Calculated properties

1. sphalerite-type ZnO with Li and Al occupying 8.33% and 8.33% of the cation sublattice, respectively, fully relaxed Zn₄₀Li₄Al₄O₄₈ supercell, one special quasi-random structure: HSE06 on r2SCAN+rVV10 geometries (remark: not checked against measurements) VBO vs. wurtzite phase, anion-site alignment -0.15 eV, conduction-band offset relative to the wurtzite phase, aligned at the anions -0.11 eV
2. cubic rocksalt (B1) AlN with magnesium and zirconium substituting 25% and 25% of the cations, respectively, fully relaxed Al₂₄Mg₁₂Zr₁₂N₄₈ supercell, one special quasi-random structure: HSE06 on r2SCAN+rVV10 geometries (remark: not checked against measurements) VBO vs. wurtzite phase, anion-site alignment 0.48 eV, conduction-band offset relative to the wurtzite phase, aligned at the anions -0.81 eV